Simulation summary

Task: estimate the DFT (r2SCAN) result for Br bound to the Al vacancy in trinickel aluminide (space group Pm-3m) (Br next to 12 Ni) (remark: run without spin, though r2SCAN would give the crystal moments).
Answer: minimum Br-Ni distance 2.55 Å and Br–vacancy distance (vacancy on the nearest ideal Al site) 0.00 Å